DFT results

Li2Mg3Al2Te2Se5 (space group P-3m1, #164)
functional: DFT (r2SCAN)
bulk modulus K: 39 GPa

CuZn4AlS6 (space group C2, #5)
functional: hybrid DFT (HSE06)
total magnetic moment per atom: 0.00 μ_B/atom

Ca3Cd2As2Se2 (space group R-3m, #166)
functional: DFT (r2SCAN)
electronic part of the relative permittivity at the r²SCAN level: 7.62

HfSnO4 (space group P2/c), (11-1) surface
functional: DFT (r2SCAN)
surface energy γ: 1.39 J/m2

Mg16HfSi7O32 (space group P-43m)
functional: r2SCAN0
cell volume per atom: 9.4 Å³ per atom

Li8HgCd3S8 (space group Cmm2)
functional: r2SCAN+rVV10
ρ: 3.67 g/cm³
decomposition energy ΔE_d (compound minus competing phases): 34 meV per atom
crystal binding energy relative to isolated atoms: 3.25 eV atom⁻¹

Mg9In2O12 (space group C2/m, #12)
functional: HSEsol
total magnetic moment per atom: 0.00 μ_B/atom

Nb3Au (space group Pm-3n, #223), (111)-oriented surface
functional: DFT (r2SCAN)
H2O adsorption energy ΔE_ads in the molecular state from r2SCAN: -1.08 eV

Cs2Cu3Au3S4 (space group P-3m1, #164), (0001)-oriented surface, differently terminated
functional: r2SCAN+rVV10
remark: may be polar
surface energy γ: 0.52 J/m2

Zn4Ta2O9 (space group P-3c1, #165)
functional: r2SCAN+rVV10
E_form: -2.35 eV atom⁻¹

AgBi5Ta4O18 (space group Cm), (11-1) surface
functional: DFT (r2SCAN)
surface energy γ: 0.90 J/m2

AuO2 (space group Pnma, #62), (201)-oriented surface
functional: r2SCAN+rVV10
surface energy γ: 0.73 J/m2